DFT results

When Mn on the Ru site (Mn_Ru) in Ga1 Mg2 Ru1 (P63/mmc) (site fraction 1/8) is calculated with DFT (r2SCAN), the D(E) averaged from about 0.4 eV below to about 0.4 eV above EF is 0.537 states/eV per atom, the spin polarization near the Fermi level is -2.94 %, the total spin magnetic moment of the cell is 3.205 Bohr magnetons and the largest single-site spin moment (m_max) is 3.893 Bohr magnetons.
When a neutral B interstitial (B_i) in Co2 Cu1 Y5 (Fmmm) (32 atoms per supercell) is calculated with MS-B86bl, the D(E) averaged from about 0.4 eV below to about 0.4 eV above EF is 0.982 states/eV per atom.
We ran r2SCAN+SOC on the neutral Ca vacancy (V_Ca) in Au1 Ca2 Mg1 (P4/mmm) (32 atoms per supercell) and found that its D(E) averaged from about 0.4 eV below to about 0.4 eV above EF is 0.642 states/eV per atom.
We ran DFT (r2SCAN) on a free-standing 2D crystal of C6 Fe1 N6 Pb2 (P-3) (number of layers: 1) and found that its ionization potential (IP) is 4.7 eV.
When Ag3 Au3 O4 (R-3m) is calculated with DFT (r2SCAN), the D(E) averaged from about 0.4 eV below to about 0.4 eV above EF is 0.490 states/eV per atom and the energy of mixing ΔE_mix (reference states: Ag3O2 and Au3O2, both in space group R-3m) is -7.028 meV per atom.
When the (1 0 0) facet of Al4 Co1 Ru3 (I4/mmm) (10.4-Å-thick slab) is calculated with mBEEF, the D(E) averaged from about 0.2 eV below to about 0.2 eV above EF is 0.670 states/eV per atom.
We ran hybrid DFT (HSE06) on the (1 0 1) facet of Mo5 Ta1 W4 (P4/mmm) (12.4-Å-thick slab) and found that its electron work function is 3.9 eV.
When Ag2 Ca1 Ge2 (I4/mmm) is calculated with DFT (r2SCAN), the D(E) averaged from about 0.2 eV below to about 0.2 eV above EF is 0.283 states/eV per atom.
When Ca on the Sr site (Ca_Sr) in Mg2 Pd1 Sr1 (Cmcm) (site fraction 1/8) is calculated with hybrid DFT (HSE06), the D(E) averaged from about 0.4 eV below to about 0.4 eV above EF is 0.464 states/eV per atom.
When the (0 1 0) facet of Sc6 Sn1 Zn5 (Cmmm) (21.3-Å-thick slab) is calculated with HSEsol, the D(E) averaged from about 0.2 eV below to about 0.2 eV above EF is 0.690 states/eV per atom.
We ran DFT (r2SCAN) on a neutral S-on-Hf antisite defect (S_Hf) in Hf1 S3 Te1 Zr1 (P-3m1) (36-atom cell, chemical potentials of the pure elements) (remark: doubtful: it includes the strain energy of another functional's geometry) and found that its formation energy is 7.3 eV.
When Co1 Ga1 Mo1 (F-43m) is calculated with MACE-MPA-0 (machine-learned potential), the formation energy per atom is 0.0 eV/atom.
We ran hybrid DFT (HSE06) on the (1 0 0) facet of As2 Ba1 Cd1 Sr1 (Cmc21) (4.5-Å-thick slab) and found that its surface formation energy is 0.6 J/m^2.
When Ba6Au3SbAs2 (Immm) is calculated with DFT (PBEsol) (remark: doubtful), the static dielectric constant κ is 35.
When the neutral Au vacancy (V_Au) (next to 1 Au and 2 Ga) in Au3 Ga1 Sr2 (Pmm2) (24-atom cell, chemical potentials of the pure elements) is calculated with PET-OMAD-S (machine-learned potential), the formation energy is 1.5 eV.
We ran SevenNet-0 (machine-learned potential) on B1 Co6 Si2 (P-62m) (remark: doubtful: it relaxed to a cell whose proportions differ from the given one's by over 8%) and found that its formation energy per atom is -0.4 eV/atom.
We ran DFT (r2SCAN) on In substituting for Ga (site 1 of 2) in HfTiFe2Ir2Ga2 (P-4m2) (1 in 8) and found that its cell parameter a is 4.295 angstrom, its unit-cell parameter c is 6.094 angstrom, its mean distance between the dopant and its 8 nearest neighbours is 2.718 angstrom and its ΔV/V (per-atom volumes) is 1.295 %.
We ran DFT (PBEsol) on a neutral K vacancy (site 1 of 2) in RbK2SbBr6 (R3) (40-atom cell) (remark: doubtful: the moment doesn't fit the electron count, so bands are partly filled on this k-mesh) and found that its total spin magnetic moment of the cell is 0.786 Bohr magnetons and its largest single-site spin moment (m_max) is 0.040 Bohr magnetons.
We ran DFT (PBEsol) on Pd substituting for Ir (next to 6 Ga and 7 Ir) in Ir2Ga (P2/m) (1 in 16) and found that its D(E) averaged from about 0.4 eV below to about 0.4 eV above EF is 0.552 states/eV per atom.
When Ag7 Ca3 Pd2 (R-3m) is calculated with PET-OMat-S (machine-learned potential), the Hill shear modulus is 21.53 GPa, the isotropic Young's modulus in the Voigt–Reuss–Hill (VRH) scheme is 58.25 GPa, the elastic tensor component C11 is 97.12 GPa, the elastic tensor component C12 is 53.62 GPa, the elastic tensor component C13 is 46.29 GPa and the elastic tensor component C33 is 108.1 GPa.
We ran MACE-MPA-0 (machine-learned potential) on Ag1 Cr1 Te2 (R-3m) and found that its elastic tensor component C44 is 6.14 GPa and its Poisson's ratio (Hill) is 0.357.
We ran DFT (r2SCAN) on Sr substituting for K in K2NaMnCl6 (I4/m) (1 in 6) and found that its mean distance between the dopant and its 8 nearest neighbours is 3.136 angstrom and its ΔV/V (per-atom volumes) is 1.380 %.
When the (1 1 0) facet of Ba1 Cd2 (Imma) (8.8-Å-thick slab) is calculated with r2SCAN+rVV10+SOC, the D(E) averaged from about 0.2 eV below to about 0.2 eV above EF is 0.823 states/eV per atom.
We ran DFT (PBEsol) on a neutral native N interstitial (N_i) in Ca1 Hf3 N4 (P63/mmc) (48 atoms per supercell) and found that its D(E) averaged from about 0.4 eV below to about 0.4 eV above EF is 0.213 states/eV per atom.